crystal & space group & case & method & remark & surface energy [J/m²] \\
\hline
Zn$_2$Sn$_2$AsP$_3$ & C2 & (11$\bar{1}$) face & r2SCAN meta-GGA & - & 0.78 \\
scandium aluminate perovskite & Pnma & (102) face & r2SCAN meta-GGA & - & 1.83 \\
silver dithionate (AgSO$_3$) & P321 & (10$\bar{1}$1) face & r²SCAN+rVV10 & may be polar & 0.41 \\
orthorhombic MgB$_{12}$C$_2$ & - & (010) face & r2SCAN meta-GGA & may be polar & 2.69 \\
Ir6CuBeGa4(112) surface & P4mm & - & r2SCAN meta-GGA & - & 2.01 \\
yttrium zirconium nitride (YZr$_2$N$_3$) & P$\bar{3}$m1 & (10$\bar{1}$3) face & r2SCAN meta-GGA & - & 1.77 \\
Nb$_4$SiS$_4$ & I4/mcm & (100) face & DFT (PBEsol) & - & 0.01 \\
iron osmium iridium germanide (FeOsIrGe) & F$\bar{4}$3m & (110) face & r2SCAN meta-GGA & - & 1.67 \\